Calculated properties

Mg8Al(110) [I4/mmm]; r2SCAN+rVV10; surface energy σ: 0.88 J/m²
MnFeB2(111) [Amm2], sites: 1; RPA, on RPBE's structures; ΔE_H* (RPA): -0.21 eV
CaF2-type nickel disilicide, zinc dissolved at low concentration; r2SCAN; zinc heat of solution: -0.67 eV; ΔH_sol(Zn) at saturation: -0.44 eV; ΔV_rel(Zn): -1.4 Å³; Zn–vacancy binding energy: -0.51 eV
Hf2InN [P63/mmc], interstitial Cl; r2SCAN; binding energy (BE) of one additional Cl atom: -2.75 eV; V(host + one Cl atom) − V(host): 20.5 Å³; change in the cell's net magnetic moment due to a single chlorine interstitial: 0.00 μ_B
LiPa3O8 [Pm-3m]; r2SCAN; r2SCAN-calculated ε_inf: 5.37
TlTaS3 [Pnma]; r2SCAN; volumetric mass density: 6.73 g/cm³; energy above the convex hull of competing phases: -26 meV/atom; E_coh: 4.74 eV atom⁻¹
Tl2Ag2TiS4 [I-42m]; HSE06 with spin-orbit coupling; theoretical energy band gap: 2.43 eV
SrTeO3 (strontium tellurite) [P21/m]; HSE06; heat of formation: -1.92 eV atom⁻¹
Zn2Ni3SbO8(210) [P4332]; r2SCAN; surface energy σ: 1.50 J/m²
LuAuO2 [R-3m]; HSE06; theoretical minimum direct band gap: 3.54 eV; theoretical E_g^SOC: 3.25 eV; volumetric mass density: 10.62 g/cm³; energy above the convex hull of competing phases: 31 meV/atom
Zr3NiB3 [Cmcm]; r2SCAN; bulk modulus K: 180 GPa
Zn2TeSe [I-42d]; HSE06; theoretical energy band gap: 2.22 eV [expt.: ZnSe0.5Te0.5 (alloy, F-43m): band gap 2.3 eV]
Ti2MoAu [Fm-3m]; r2SCAN; heat of formation: -0.29 eV atom⁻¹
MgAg2Zn [Fm-3m]; r2SCAN; heat of formation: -0.13 eV atom⁻¹
Ba4HfO6 [R-3c]; r2SCAN+U ΔSCF, scaled to measurement; est. first 4f-to-5d transition energy of Ce(III) in absorption: 2.28 eV
BaSr4O5 [C2/m]; r2SCAN+rVV10; mean atomic volume: 17.8 A^3/atom
Ga4NbO8 [C2/m]; r2SCAN; heat of formation: -2.23 eV atom⁻¹
CaFe2O4-type strontium indate(010); r2SCAN; semilocal ionization energy: 5.59 eV; CBM depth below vacuum (semi-local functional): 2.96 eV
MoCo2 [Cmcm]; r2SCAN; volumetric mass density: 9.65 g/cm³; energy above the convex hull of competing phases: 177 meV/atom; E_coh: 4.85 eV atom⁻¹; DOS at E_F: 0.55 per eV per atom
α-zinc pyrovanadate; r2SCAN+rVV10; net magnetic moment μ: 0.00 Bohr magnetons per atom
Zr4GaC2 [Cmcm]; r2SCAN+rVV10; heat of formation: -0.84 eV atom⁻¹
La24YIn7O48 [Cm]; r2SCANh; mean atomic volume: 16.4 A^3/atom
Ti5Re11 [Pm-3m]; r2SCAN; volumetric mass density: 15.99 g/cm³; energy above the convex hull of competing phases: -4 meV/atom; E_coh: 7.04 eV atom⁻¹; DOS at E_F: 0.31 per eV per atom
Hf3CuGa3 [C2/m]; a learned potential, on slabs that it relaxed and DFT didn't; ⟨γ⟩_Wulff (MLIP-relaxed slabs, not DFT-relaxed): 2.05 J/m²; Wulff area fraction of the main facet family from slabs relaxed with a machine-learning potential but not with DFT: 18.2 %; equilibrium crystal shape (ECS) flatness (slabs relaxed by ML potential, not DFT): 1.02; elongation of the Wulff polyhedron based on surface slabs relaxed by a machine-learned force field instead of DFT: 1.05; Wulff particle sphericity Ψ (surface slabs relaxed by a machine-learning force field, not DFT): 0.96